Computed values

## orthorhombic ScTaN2O [Fmmm]
hybrid DFT (HSE06) results
remark: doubtful
electron effective mass m*: 1.13 m0

## MgCd3Zn2Se6 [Cm]
DFT (PBEsol) results
electron effective mass m*: 0.09 m0

## monoclinic KPbCoH6 [Cm]
DFT (PBEsol) results
remark: doubtful
electron effective mass m*: 0.83 m0

## scheelite-type YVO4 [I41/a], +2.4% biaxial strain in the (100) plane
OFR2 results
remark: doubtful
electron effective mass m*: 2.90 m0

## monoclinic In3AlP2As2 [Cm]
DFT (PBEsol) results
electron effective mass m*: 0.05 m0

## H6InGaN2F6 [Cm], -2% biaxial strain in the (001) plane
mBJ results
electron effective mass m*: 0.70 m0

## tetragonal Be2SSe [I-42d], -3% biaxial strain in the (100) plane
hybrid DFT (HSE06) results
remark: doubtful
electron effective mass m*: 0.34 m0

## C7H3F2As [P21/m], at 4 GPa
DFT (LDA) results
electron effective mass m*: 1.79 m0

## tetragonal MgGeO3 [P4mm]
r2SCAN+D3(BJ) results
electron effective mass m*: 0.27 m0

## wurtzite MgTe [P63mc], +5.4% shear strain between [1-100] and [11-20]
DFT (r2SCAN) results
electron effective mass m*: 0.19 m0

## ReO3-type WO3, at 5 GPa
GLLB-SC results
remark: doubtful
electron effective mass m*: 0.35 m0
lab value: WO3 (P21/c) at ambient pressure: electron mass = 0.9 m_e (298 K, approximate value)

## cubic NaCaTlSi [F-43m]
mBJ results
remark: doubtful: the gap is so narrow that the bands may be inverted
electron effective mass m*: 0.15 m0

## InAl3B2N6 [P3m1], at 10 GPa
DFT (r2SCAN) results
electron effective mass m*: 0.81 m0

## Ag2Al2STe3 [Pc], P1 order with 42% unlike pairs
DFT (PBEsol) results
electron effective mass m*: 0.14 m0

## orthorhombic Al5Sb3Se3 [Pmm2], +2.4% uniaxial strain along [010], other dimensions held
DFT (PBEsol) results
electron effective mass m*: 0.18 m0

## 15R-ZnS, +0.75% shear strain between [1-100] and [11-20]
DFT (PBEsol) results
electron effective mass m*: 0.17 m0
lab value: unstrained ZnS (hexagonal (C6v)): electron mass = 0.28 m_e (single crystal)

## trigonal Ga3AlTeSe3 [P3m1], at 4 GPa
rev-vdW-DF2 results
electron effective mass m*: 0.36 m0

## monoclinic Lu2ScAlO6 [C2/m], -1.5% uniaxial strain along [010]
N12 results
electron effective mass m*: 0.66 m0

## HP1-SiS2 [P21/c], -1.2% uniaxial strain along [001]
GLLB-SC results
electron effective mass m*: 0.69 m0

## orthorhombic SnO2 [Pbca]
DFT (r2SCAN) results
electron effective mass m*: 0.22 m0
lab value: SnO2 (P42/mnm): electron mass = 0.3 m_e (density-of-states)

## triclinic Cu2InAlSSe3 [P1]
DFT (PBEsol) results
electron effective mass m*: 0.07 m0

## triclinic C8H10N2O6 [P1], -1.2% uniaxial strain along [100]
SOGGA results
remark: doubtful
electron effective mass m*: 5.77 m0

## tetragonal Sr4Li3AgTe4F4 [I-42m], -3% uniaxial strain along [110]
TASK results
electron effective mass m*: 0.42 m0

## monoclinic CsRbK2Cl4 [P2/m]
DFT (PBEsol) results
electron effective mass m*: 0.42 m0